## CaRbCsCl2Br2 [I4mm, #107]
hybrid DFT (HSE06) results
calculated VBM–CBM gap: 5.81 eV